| Crystal | Space group | System | Method | Result |
|---|---|---|---|---|
| calcium indium selenide CaIn$_{2}$Se$_{4}$ | R$\bar{3}$m | temperature: 300, doping: 20 | a constant relaxation time in r2SCAN with spin-orbit coupling | constant-relaxation-time thermoelectric power for 10²⁰ electrons/cm³ at 300 K -26 uV/K; constant-relaxation-time thermoelectric power for 10²⁰ holes/cm³ at 300 K 102 uV/K |
| rubidium silver phosphide Rb$_{13}$Ag$_{2}$P$_{5}$ | P6$_{3}$/mmc | temperature: 300, doping: 20 | a constant relaxation time in r2SCAN with spin-orbit coupling | constant-relaxation-time thermoelectric power for 10²⁰ electrons/cm³ at 300 K -26 uV/K; constant-relaxation-time thermoelectric power for 10²⁰ holes/cm³ at 300 K 258 uV/K |
| NbPtAl | F-43m | temperature: 300, bands: hse06, doping: 20 | Boltzmann transport at a constant relaxation time (r2SCAN's bands fitted to HSE06's, with spin-orbit coupling) | constant-relaxation-time thermoelectric power for 10²⁰ electrons/cm³ at 300 K -67 uV/K; conductivity effective mass at an electron concentration of 10²⁰ cm⁻³ and 300 K 0.22 mₑ; Fermi surface complexity factor at 300 K for an electron concentration of 10²⁰ cm⁻³ 3.3; maximum n-type power factor at 300 K (τ = 10 fs) 7.0 μW/(cm K²); n-type PF_max (best axis, 300 K, τ = 10 fs) 7.0 μW/(cm K²); n-type power factor anisotropy at 300 K (best-axis peak over worst-axis value at the same doping) 1.0 |
| RhInCs$_{2}$Te$_{2}$Se$_{2}$ | R$\bar{3}$m | temperature: 300, doping: 20 | a constant relaxation time in r2SCAN with spin-orbit coupling | constant-relaxation-time thermoelectric power for 10²⁰ electrons/cm³ at 300 K -176 uV/K; constant-relaxation-time thermoelectric power for 10²⁰ holes/cm³ at 300 K 101 uV/K |
| Ge2MoN4 | P-6m2 | temperature: 300, doping: 20 | a constant relaxation time in r2SCAN with spin-orbit coupling | constant-relaxation-time thermoelectric power for 10²⁰ electrons/cm³ at 300 K -124 uV/K; constant-relaxation-time thermoelectric power for 10²⁰ holes/cm³ at 300 K 152 uV/K |